PtPdSi2 (Pmc21), (010)-oriented surface, t_film = 12.0 Å
functional: SevenNet-0 (machine-learned potential)
surface formation energy: 1.27 J/m2

B1 FeO
functional: PW91
magnetization M: 2.00 μB per atom

Hf2TiCN2 (I4/mmm), (110)-oriented surface, t_film = 8.9 Å
functional: r2SCAN+SOC
remark: doubtful: it includes the strain energy of another functional's geometry
surface formation energy: 1.65 J/m2

NiIn2 (Fm-3m)
functional: optB88-vdW
density of states within about 0.4 eV of the Fermi energy: 0.464 states/eV per atom

SnGeSb4Te8, Pb substituting for Sb (site 3 of 4) in a sheet, 12.5% Pb
functional: optB88-vdW
remark: doubtful
E_vac − EF: 4.83 eV

Sc5Ga3O12 (R3)
functional: MACE-MPA-0 (machine-learned potential)
formation energy: -3.01 eV atom⁻¹

GeSi7 (R3m), Ga substituting for Ge, 1 in 4
functional: LDA
remark: doubtful
average bond length at the dopant site (4 nearest neighbors): 2.361 angstrom

CuInS2 (P63/mmc), Cd-for-Cu substitution, sublattice concentration 1/8
functional: PBE
a: 3.961 angstrom
lattice parameter c: 14.19 angstrom
average bond length at the dopant site (2 nearest neighbors): 2.332 angstrom
atomic volume change ΔΩ/Ω0: 2.139 %

In7Te10 (R32)
functional: PBE+D3
remark: doubtful: it includes the strain energy of another functional's geometry
formation energy: -0.32 eV atom⁻¹

B8 BaO
functional: revPBE+D3(BJ)
theoretical maximum bandgap in the neighbourhood of the Fermi energy: 2.609 eV
theoretical occupied-unoccupied gap: 2.609 eV
experimental value: BaO (Fm-3m): band gap = 4.2 eV (single crystal)

Mg3As2P4 (P-43m)
functional: PET-MAD-S 1.6 (machine-learned potential)
highest Γ-point phonon frequency of the simulation cell: 344.3 cm⁻¹

Ge2Si (P3m1)
functional: PBE0
theoretical maximum bandgap in the neighbourhood of the Fermi energy: 1.483 eV
theoretical occupied-unoccupied gap: 1.483 eV

TiNiGeSi (Pmn21)
functional: MACE-MPA-0 (machine-learned potential)
softest optical mode frequency at q = 0 (negative if unstable): 79.20 cm⁻¹

Mg5Zn3O8 (R3m), F substituting for O (site 3 of 8), 4.17% F
functional: HSE06
remark: doubtful: the moment doesn't fit the electron count, so bands are partly filled on this k-mesh
theoretical maximum bandgap in the neighbourhood of the Fermi energy: 3.439 eV
theoretical occupied-unoccupied gap: 0.000 eV
cell spin magnetic moment: 0.556 μB
highest spin moment of any atom: 0.037 μB

Mg3ZnGe2Si2N8 (P1)
functional: PET-OMat-S (machine-learned potential)
GH: 97.73 GPa
Young's modulus (Voigt–Reuss–Hill average): 244.0 GPa
highest Γ-point phonon frequency of the simulation cell: 879.1 cm⁻¹
mixing enthalpy with respect to P21 Zn2GeSiN4 and P21 Mg2GeSiN4: -2.433 meV/atom
Poisson's ratio (Hill): 0.248
longitudinal wave velocity of the polycrystalline aggregate: 8.411 km/s

Ga2AlAsSb2 (P3m1), (11-20)-oriented surface, t_film = 8.6 Å
functional: HSEsol
E_vac − E_CBM: 3.86 eV

InGaAsBi (Pmm2), neutral In on the Bi site, +2.4% biaxial strain in the (100) plane ({100} in the parent tetragonal cell), 32-atom supercell, referenced to the pure elements
functional: PET-OMAD-S (machine-learned potential)
formation energy E_f: -0.08 eV

ordered Zr0.5Hf0.5O2 (P-4m2), Ta-for-Hf substitution, sublattice concentration 1/4
functional: PBEsol
remark: doubtful: the moment doesn't fit the electron count, so bands are partly filled on this k-mesh
cell spin magnetic moment: 0.716 μB
highest spin moment of any atom: 0.496 μB

HfSnS4 (P2/m), ultrathin sheet, 2-layer slab
functional: LDA
E_vac − E_VBM: 6.71 eV

GeSi2N4 (P21/m)
functional: LDA
a: 7.691 angstrom
cell parameter along the b axis: 2.946 angstrom
lattice parameter c: 7.722 angstrom
theoretical density: 4.036 g/cm^3
average nearest-neighbor distance ⟨dNN⟩: 1.737 angstrom
conventional unit-cell parameter β: 119.6 degrees

ordered GaTe0.375Se0.375S0.25 (Pm)
functional: r2SCAN+D3(BJ)
effective mass of electrons: 0.19 m₀

rhombohedral BaTiO3, N-for-O substitution, 8.33% N doping
functional: PBE+U
cell spin magnetic moment: 1 μB
highest spin moment of any atom: 0.715 μB

Mo3WS5Se3 (P3m1), neutral Se vacancy (site 2 of 3), 36-atom cell, from the pure elements
functional: PBE+D3(BJ)
formation energy E_f: 2.77 eV

rocksalt HfN, (001)-oriented surface, t_film = 4.5 Å
functional: LDA
surface formation energy: 1.93 J/m2

Pb4SnS2Se3 (R-3m), (11-20)-oriented surface, t_film = 6.5 Å
functional: PBEsol
remark: doubtful: it includes the strain energy of another functional's geometry
surface formation energy: 0.63 J/m2

Pt3SSe5, Sb-for-S substitution in a sheet, sublattice concentration 1/4
functional: HSEsol
theoretical maximum bandgap in the neighbourhood of the Fermi energy: 1.456 eV
cell spin magnetic moment: 1 μB
highest spin moment of any atom: 0.085 μB

TaWMoSi6 (Fmm2), neutral missing Si atom (next to 3 Mo, 5 Si, 1 Ta and 1 W), 27 atoms/cell
functional: r2SCAN
mean outward displacement of first-shell atoms from the defect site: 0.009 angstrom
greatest distance moved by any host atom: 0.130 angstrom

Hf2N2Se (P-3m1)
functional: PET-OMat-S (machine-learned potential)
formation energy: -1.71 eV atom⁻¹

ferroelectric orthorhombic HfO2, (100)-oriented surface, t_film = 7.8 Å
functional: r2SCAN
theoretical bandgap: 4.62 eV
experimental value: bulk HfO2 (phase not stated): band gap = 5.8 eV (approximate value)

ordered In0.125Ga0.875Se (P-42m)
functional: PET-OMat-S (machine-learned potential)
remark: doubtful: the cell and its end members may not have kept one structure
mixing enthalpy with respect to I4/mcm InSe and I4/mcm GaSe: 21.09 meV/atom

BiTaO4 (I41/amd), (110)-oriented surface, t_film = 7.9 Å
functional: PBEsol
E_vac − E_CBM: 4.38 eV

Ge2As2Te5 (P-3m1), neutral missing As atom, 36-atom supercell, referenced to the pure elements
functional: rVV10
remark: doubtful
formation energy E_f: 0.46 eV